{"compound": "ZnMoO4", "space_group": "P-1", "method": "NEVPT2", "Ni²⁺ ³A_2 → ³T_2 transition energy [eV]": 0.96, "Ni²⁺ ³A_2 → ³T_1(F) transition energy [eV]": 1.64, "Ni²⁺ ³T_1(P) band position [eV]": 3.28}
{"compound": "Mg3MoO6", "space_group": "R3", "method": "NEVPT2", "Ni²⁺ ³A_2 → ³T_2 transition energy [eV]": 0.994, "Ni²⁺ ³A_2 → ³T_1(F) transition energy [eV]": 1.71, "Ni²⁺ ³T_1(P) band position [eV]": 3.29}
{"compound": "magnesium chromate", "space_group": "C2/m", "method": "NEVPT2", "Ni²⁺ ³A_2 → ³T_2 transition energy [eV]": 1.071, "Ni²⁺ ³A_2 → ³T_1(F) transition energy [eV]": 1.81, "Ni²⁺ ³T_1(P) band position [eV]": 3.42}